First-principles data

alpha-Si3N4 (space group P31c, trigonal), nitrogen vacancy defect (v(N)), Wyck. 2a, frac. coords. 0 0 0.29 / DD-RSH-CAM / zero phonon line (hole capture at charge -1): 3.91 eV / relaxation energy (hole capture at charge -1): 1.07 eV / mean phonon energy (hole capture at charge -1): 80 meV / lower bound on the Huang Rhys factor (hole capture at charge -1): 13.4 / classical barrier to nonradiative capture (hole capture at charge -1): 1.88 eV / emission peak if radiative (hole capture at charge -1): 2.84 eV
hexagonal Sb2Te (space group P-3m1), dilute Hf solute / r2SCAN+rVV10 (remark: it replaces Sb) / heat of solution at saturation: 1.03 eV / change of volume: -2.5 Å³ per solute atom